Q: What does HSE06 with spin-orbit coupling give for BaMgPb (#129)?
A: The SOC-induced band gap narrowing (HSE06) is 0.00 eV.

Q: What does r2SCAN meta-GGA give for PdZrF₆ (#148)?
A: The energy cost of F₂ loss is 4.23 eV per molecule and the mass of F₂ liberated in step 1 per unit mass of starting material is 12.2 %.

Q: What does r2SCAN+U+rVV10 give for VTcF₆ (#148)?
A: The maximum on-site magnetic moment is 2.09 μB, the saturation magnetization is 0.00 T and the energy gain of the FM state over the most stable alternative spin configuration is -102 meV per magnetic atom.

Q: What does DFT (PBE) give for RuBeSi (#107)?
A: The volume per atom is 11.3 Å³/atom.

Q: What does r2SCAN+rVV10 give for Sr3Re2O7 (I4/mmm)?
A: The volume per atom is 13.3 Å³/atom.

Q: What does r2SCANh give for AgB₃S₅ (#1)?
A: The calculated direct band gap is 2.78 eV, the crystallographic density Dx is 2.91 g/cm³ and the energy above the convex hull of competing phases is 122 meV per atom.

Q: What does r2SCAN+rVV10 give for Li₇N₂Br (#65)?
A: The ΔHf is -0.72 eV atom⁻¹.

Task: estimate the r2SCAN meta-GGA result for Gd₂O (#224).
Answer: ΔHf -1.91 eV atom⁻¹